Simulation summary

Compound & Space group & Case & Method & Remark & (1+/0) defect level above the top of the valence band [eV] & (1+/0) defect level below the bottom of the conduction band [eV] \\
\hline
rutile GeO2 & P4_2/mnm & point defect Va_O, net magnetization 1 μB (q = +1), 0 μB (q = 0) & HISS & one charge is never the lowest (negative U); this method missed its lab check & 3.31 & 1.73 \\